Calculated properties

AsSBr [P21/m, no. 11], free-standing 2D crystal, 2 layers by DFT (LDA) => CBM depth below vacuum 5.00 eV
Al4P2AsSb [Amm2, no. 38], Sb_P^{0}, 48-atom cell by DFT (r2SCAN) => mean radial displacement of the defect's first coordination shell (positive outward) 0.211 angstrom, largest host-atom relaxation distance 0.220 angstrom
Ba3ScNb2O9 [P-3m1], Ca substituting for Ba (site 2 of 2), 1 in 6 by DFT (PBEsol) => unit cell dimension a 5.749 angstrom, lattice constant c 7.047 angstrom, mean dopant–neighbour distance over the 12 closest atoms 2.864 angstrom, relative change in volume per atom -1.564 %
Y6NiSiGe [P-6, no. 174] by DFT (PBEsol) => formation energy -0.50 eV per atom